Task: estimate the PBEsol on rescaled r²SCAN geometries result for I trapped at a vacancy of Al in TiAl3 (space group I4/mmm) (the lowest of the inequivalent Al sites, I next to 4 Ti and 8 Al, including the vacancy's formation, I taken from HI with release of H2, removed Al referred to the pure element) (remark: not checked against measurements).
Answer: solution energy E<sub>sol</sub> excluding zero-point energy 1.69 eV and energy of solution corrected for zero-point vibrations using r2SCAN frequencies 1.71 eV

Task: estimate the PBEsol on r²SCAN geometries result for Ge interstitial in a-Ta<sub>4</sub>N (relaxed from the largest voids, mean over sites) (remark: not checked against measurements; a learned potential made the glass).
Answer: solution energy relative to bulk Ge -1.18 eV

Q: What does PBEsol on r²SCAN geometries give for an Au-for-Ru substitution (Au<sub>Ru</sub>) in RuSi (space group Pm-3m, #221) (rich limits set by the pure elements or spontaneous vacancies, ignoring other compounds) (remark: not checked against measurements; may not be converged with the cell's size)?
A: The dissolution energy of Au from bulk Au (Ru-rich) is 2.99 eV and the dissolution energy of Au from bulk Au (Si-rich) is 2.07 eV.

Q: What does r²SCAN on r²SCAN+rVV10 geometries give for one Kr atom in Y<sub>2</sub>Si<sub>2</sub>O<sub>7</sub> with an amorphous structure (at one cell's lowest site, centred 2.58 Å from the nearest atom of the undisturbed glass, closest contact Kr to O 2.79 Å) (remark: not checked against measurements; a learned potential made the glass)?
A: The incorporation energy relative to the isolated gas species (negative if bound) is 0.95 eV.

Task: estimate the r2SCAN meta-GGA result for the S interstitial (S<sub>i</sub>) in MoSi<sub>2</sub> (space group I4/mmm, #139) (most stable site, S next to 3 Si and 3 Mo, host Si displaced off the lattice sites, S taken from S2 gas) (remark: not checked against measurements).
Answer: solution energy E<sub>sol</sub> excluding zero-point energy 5.89 eV and E<sub>sol</sub> (with ZPE) 5.95 eV

Task: estimate the DD-PBE0 on r²SCAN geometries result for an extra La atom in densified amorphous SiO2 (charge +1, Fermi level at mid-gap, mean over cells' lowest sites) (remark: not checked against measurements; the glass is a bond-switching model).
Answer: formation energy with μ_La set to the energy of an isolated La atom -5.91 eV

Task: estimate the PBEsol on r²SCAN geometries result for a Mg-for-Al substitution (Mg<sub>Al</sub>) in AlNTi<sub>2</sub> (space group P6<sub>3</sub>/mmc, #194) (remark: not checked against measurements).
Answer: Mg impurity formation energy, referenced to bulk Mg and bulk Al 1.16 eV

Q: What does HSE06 on r²SCAN geometries give for Co interstitial in a-Ta<sub>2</sub>O<sub>5</sub> (charge +3, Fermi level at mid-gap, mean over cells' lowest sites) (remark: not checked against measurements; a learned potential made the glass)?
A: The formation energy with μ_Co set to the energy of an isolated Co atom is -4.23 eV.

Task: estimate the RPBE on rescaled r²SCAN geometries result for the N interstitial (N<sub>i</sub>) in Os (space group P6<sub>3</sub>/mmc, #194) (most stable site, N next to 4 Os, N taken from NH3 with release of H2) (remark: the same calculation in r2SCAN missed its lab check on heats of solution).
Answer: solution energy E<sub>sol</sub> excluding zero-point energy 4.30 eV and energy of solution corrected for zero-point vibrations using r2SCAN frequencies 3.94 eV

Task: estimate the PBE0-D3(BJ) on r²SCAN+rVV10 geometries result for one NH3 molecule in GeS<sub>2</sub> with an amorphous structure (at one cell's lowest site, centred 2.55 Å from the nearest atom of the undisturbed glass, closest contact N to Ge 2.00 Å) (remark: not checked against measurements; a learned potential made the glass).
Answer: incorporation energy relative to the isolated gas species (negative if bound) -2.04 eV

Task: estimate the HSE06 on r²SCAN geometries result for Ni interstitial in a-GeSe (charge 0, mean over cells' lowest sites) (remark: not checked against measurements; a learned potential made the glass).
Answer: formation energy with μ_Ni set to the energy of an isolated Ni atom -3.73 eV

Q: What does r²SCAN+rVV10 on rescaled r²SCAN geometries give for the bound F–vacancy pair, with the vacancy on the C site, in CV (space group Fm-3m, #225) (F next to 6 V and 12 C, including the vacancy's formation, F taken from HF with release of H2, removed C referred to the pure element) (remark: not checked against measurements; run without spin, though r2SCAN would give the crystal moments)?
A: The solution energy E<sub>sol</sub> excluding zero-point energy is -0.55 eV and the energy of solution corrected for zero-point vibrations using r2SCAN frequencies is -0.62 eV.

Task: estimate the r2SCAN meta-GGA result for a W-for-Ta substitution (W<sub>Ta</sub>) in B<sub>2</sub>Ta (space group P6/mmm, #191) (remark: not checked against measurements; the ideal crystal is unstable in this method).
Answer: W impurity formation energy, referenced to bulk W and bulk Ta 1.93 eV

Q: What does optB86b-vdW on r²SCAN geometries give for the Nb interstitial (Nb<sub>i</sub>) in CoSi<sub>2</sub> (space group Fm-3m, #225) (remark: not checked against measurements)?
A: The solution energy of Nb relative to bulk Nb is 0.26 eV.

Task: estimate the r2SCAN meta-GGA result for a Mg-for-Mo substitution (Mg<sub>Mo</sub>) in AlMo<sub>3</sub> (space group Pm-3n, #223) (remark: not checked against measurements).
Answer: Mg impurity formation energy, referenced to bulk Mg and bulk Mo 1.85 eV

Task: estimate the PBEsol on r²SCAN geometries result for a Cd-for-Al substitution (Cd<sub>Al</sub>) in Al<sub>2</sub>Cu (space group I4/mcm, #140) (rich limits set by the pure elements or spontaneous vacancies, ignoring other compounds) (remark: not checked against measurements).
Answer: dissolution energy of Cd from bulk Cd (Cu-rich) 0.42 eV and dissolution energy of Cd from bulk Cd (Al-rich) 0.69 eV

Q: What does r²SCAN+rVV10 on rescaled r²SCAN geometries give for Cl trapped at a vacancy in Ag (space group Fm-3m) (Cl next to 12 Ag, including the vacancy's formation, Cl taken from HCl with release of H2) (remark: not checked against measurements)?
A: The solution energy E<sub>sol</sub> excluding zero-point energy is 0.82 eV and the energy of solution corrected for zero-point vibrations using r2SCAN frequencies is 0.79 eV.

Q: What does PBEsol on r²SCAN geometries give for Bi on Si's site in WSi2 (space group I4/mmm) (rich limits set by the pure elements or spontaneous vacancies, ignoring other compounds) (remark: not checked against measurements; may not be converged with the cell's size)?
A: The dissolution energy of Bi from bulk Bi (W-rich) is 3.81 eV and the dissolution energy of Bi from bulk Bi (Si-rich) is 4.48 eV.

Q: What does DD-PBE0 on r²SCAN geometries give for an extra Au atom in hydrogenated amorphous silicon carbonitride (SiCN:H) with 39% H (charge +1, Fermi level at mid-gap, mean over cells' lowest sites) (remark: not checked against measurements; the glass is a bond-switching model)?
A: The formation energy with μ_Au set to the energy of an isolated Au atom is -0.78 eV.

Q: What does r2SCAN meta-GGA give for W interstitial in hydrogenated amorphous silicon nitride (a-SiN:H, 20 at.% H) (charge +3, Fermi level at mid-gap, mean over cells' lowest sites) (remark: not checked against measurements; the glass is a bond-switching model; the glass settled further in some cells)?
A: The solution energy relative to bulk W is 6.76 eV and the formation energy with μ_W set to the energy of an isolated W atom is -1.17 eV.

Task: estimate the r²SCAN+rVV10 on r²SCAN geometries result for an extra Ga atom in amorphous SiOₓ with x = 1.75 (charge 0, mean over cells' lowest sites) (remark: not checked against measurements; the glass is a bond-switching model).
Answer: solution energy relative to bulk Ga 2.12 eV and formation energy with μ_Ga set to the energy of an isolated Ga atom -0.91 eV

Task: estimate the PBEsol on r²SCAN geometries result for Y interstitial in a-W<sub>4</sub>N (relaxed from the largest voids, mean over sites) (remark: not checked against measurements; a learned potential made the glass).
Answer: solution energy relative to bulk Y 0.51 eV

Task: estimate the PBEsol on r²SCAN geometries result for a Re-for-Pd substitution (Re<sub>Pd</sub>) in Pd<sub>2</sub>Si (space group P-62m, #189) (the lowest of the inequivalent sites) (remark: not checked against measurements).
Answer: Re impurity formation energy, referenced to bulk Re and bulk Pd 2.43 eV

Task: estimate the PBEsol on rescaled r²SCAN geometries result for the S interstitial (S<sub>i</sub>) in W (space group Pm-3n, #223) (most stable site, S next to 5 W, S taken from S2 gas) (remark: not checked against measurements).
Answer: solution energy E<sub>sol</sub> excluding zero-point energy 2.77 eV and energy of solution corrected for zero-point vibrations using r2SCAN frequencies 2.84 eV